Calculated properties

K₃AuGe₄ (Pmmn) by PET-MAD-S 1.6 (machine-learned potential) => formation energy per atom -0.31 eV per atom
InGaAlN3 (P21) by PET-OMAD-S+D3(BJ) (machine-learned potential) => formation energy per atom -0.77 eV per atom
Ga₅P₄As (Cm) by PBE => formation energy per atom -0.40 eV per atom
3R-molybdenum diselenide (R3m), isolated sheet, layer count 1 by PBE+D3(BJ) => formation energy per atom -0.58 eV per atom
Ag₁₁CuSn₄ (Pmm2) by PBE => formation energy per atom -0.01 eV per atom
Mo₄ReS₁₀ (Cm) by PBE+D3(BJ) => formation energy per atom -0.89 eV per atom
pseudocubic cadmium indium selenide by LDA => formation energy per atom -0.54 eV per atom
SnSiC₂ (P3m1) by PET-OMAD-S (machine-learned potential) => formation energy per atom 0.41 eV per atom